Simulation summary

crystal; system; theory; result
gaseous Pt(OH)(Me-amd)⁺; doublet, cation of: (N,N'-dimethylacetamidinato)(hydroxo)platinum; ωB97X-D3(BJ); "Hirshfeld charge on the Pt atom 0.48 e; Hirshfeld charge on the hydroxo ligand -0.16 e; Hirshfeld charge on the N,N'-dimethylacetamidinato ligand 0.68 e; Hirshfeld spin population on the Pt atom 0.27; Hirshfeld spin population on the hydroxo ligand -0.01; Hirshfeld spin population on the N,N'-dimethylacetamidinato ligand 0.74"
gaseous Pt(NH2)(acac)⁻; doublet, anion of: (acetylacetonato)(amido)platinum; ωB97X-D3(BJ); "Hirshfeld charge on the Pt atom -0.02 e; Hirshfeld charge on the amido ligand -0.37 e; Hirshfeld charge on the acetylacetonato ligand -0.61 e; Hirshfeld spin population on the Pt atom 0.78; Hirshfeld spin population on the amido ligand 0.13; Hirshfeld spin population on the acetylacetonato ligand 0.09"